First-principles data

We ran GFN1-xTB (tight binding) on S3 Se5 W4 [#8] (-3% strain applied along the [010] axis) and found that its V/N is 17.7 Å3/atom.

We ran DFT-PBEsol on Ge1 O4 Si1 [#119] and found that its density ρ is 4.758 g/cc, its average nearest-neighbor distance ⟨dNN⟩ is 1.797 Å, its length of lattice vector a is 3.604 Å, its c is 8.852 Å and its average distance from the Ge site to its 6 nearest neighbors is 1.873 Å.

When PtIrAlAs [Pmn21] is calculated with MACE-MPA-0 (machine-learned potential), the V/N is 16.0 Å3/atom.

When Li2PbMgP2O8 [P-3] is calculated with HSE06@PBE, the theoretical minimum direct band gap is 6.466 eV.

When InGa3Se2S2 [P3m1] (-3% uniaxial strain along [1-100]) is calculated with PBE0@PBE, the theoretical energy band gap is 2.48 eV.

We ran DFT-PBEsol on Cd1 Hg1 Te3 Zn1 [#156] ((0001) plane strained biaxially by -1.2%) (remark: doubtful: the gap is so narrow that the bands may be crossed or inverted) and found that its theoretical energy band gap is 0.08 eV.

We ran DFT (r2SCAN) on Cd1 Pb1 S2 [#156] (lattice fixed to that of PbCdSe2) and found that its me* is 0.36 m_0.

We ran DFT-PBEsol on Al1 Cu1 [#166] ((0001) plane strained biaxially by -3%) and found that its theoretical energy band gap is 0.00 eV. In the lab, unstrained Al1 Cu1 (body-centered orthorhombic) shows a band gap of 0 eV (metallic, no gap).

We ran DFT-PBEsol on Mg1 Pb1 [#51] ((001) plane strained biaxially by +1.5%) and found that its V/N is 25.7 Å3/atom.

We ran DFT-PBE on Nb4CN3 [Cmmm] and found that its B0 is 294 GPa.

We ran DFT-PBEsol on Al1 As4 Sc2 Y1 [#47] (5 GPa) and found that its V/N is 19.5 Å3/atom.

When Ge1 Si3 Ti2 W2 [#25] is calculated with DFT-PBEsol, the longest center-to-vertex distance in the Ti coordination polyhedron is 3.040 Å.

When Hf3 O8 Zr1 [#65] (5 GPa) is calculated with DFT-PBE, the V/N is 10.7 Å3/atom.

When Sb3 Sc1 Se4 Te2 [#160] (+2% strain applied along the [0001] axis) is calculated with MACE-MPA-0+D3(BJ) (machine-learned potential), the V/N is 27.6 Å3/atom.

We ran PET-OMat-S (machine-learned potential) on Al8 Fe4 Y1 [#139] ((001) plane strained biaxially by -0.8%) and found that its total energy per atom referenced to zero strain is 1.799 meV per atom and its mean in-plane normal stress in the tension-positive convention is -2.492 GPa.

We ran PBE0@PBE on ditantalum pentoxide (Ta2O5) [#59] (-0.5% strain applied along the [001] axis) and found that its theoretical energy band gap is 4.67 eV. Measurements on unstrained Ta2O5 (phase not stated) find a band gap of 3.9 eV.